C17H16N2O (P1) by r2SCAN+rVV10 → nearest neighbours (H–O) 0.97 Å, nearest neighbours (H–N) 1.02 Å, nearest neighbours (C–H) 1.08 Å, nearest neighbours (C–N) 1.15 Å, nearest neighbours (C–C) 1.39 Å